{"compound": "Rh", "space_group": "No. 225", "system": "decohesion at a (111) layer of tungsten atoms substituting for rhodium, Γ_W = 4.0 nm⁻² (1 per 4 primitive 2D cells), cell charge q = 0, cleaved between atomic planes spaced by 2.19 Å", "method": "r2SCAN+rVV10 on r2SCAN geometries", "remark": "the same calculation in r2SCAN missed its lab check; r2SCAN probably overstates the clean faces' magnetism", "change in the relaxed work of separation per W atom (its segregation energy from the crystal to the new surface, negative if it embrittles) [eV]": 0.59, "relative change in the relaxed work of separation (from the pure crystal's) [%]": 7.1}
{"compound": "TiN", "space_group": "No. 225", "system": "decohesion at a (100) layer of tungsten atoms substituting for titanium, 2.79 W/nm² (1 per 4 in-plane primitive cells), charge-neutral cell, cleaved between planes 2.12 Å apart, Ti and N in the outermost layer of both faces", "method": "PBEsol on rescaled r2SCAN geometries", "remark": "not checked against measurements; may be of another magnetic state", "change in the relaxed work of separation per W atom (its segregation energy from the crystal to the new surface, negative if it embrittles) [eV]": -0.15, "relative change in the relaxed work of separation (from the pure crystal's) [%]": -2.3, "relaxed work of separation (both faces together) [J/m²]": 2.91}